- Mg2LiBa in P4/mmm, no. 123: DFT-HSE06 (remark: without LO-TO splitting) ω_max(Γ) 189 cm^-1
- LuInF4 in C2/c: DFT-PBEsol (remark: without LO-TO splitting) ω_max(Γ) 544 cm^-1
- Ra2LaMoO6 in Fm-3m, -1.5% biaxial strain in the (001) plane, other dimensions held: DFT-PBEsol (remark: without LO-TO splitting) ω_max(Γ) 787 cm^-1
- ordered CaSi0.5Ge0.5O3 in Fm-3m, no. 225: rigid-ion Morse (force field) (remark: without LO-TO splitting) ω_max(Γ) 1000 cm^-1